## Na$_{2}$CuMnCl$_{6}$ (P2$_{1}$/c)
r2SCAN+rVV10 results
calculated direct gap E$_{g}$^dir: 0.61 eV

## RbPbCl$_{3}$ (Pnma)
HSE06 results
calculated direct gap E$_{g}$^dir: 4.48 eV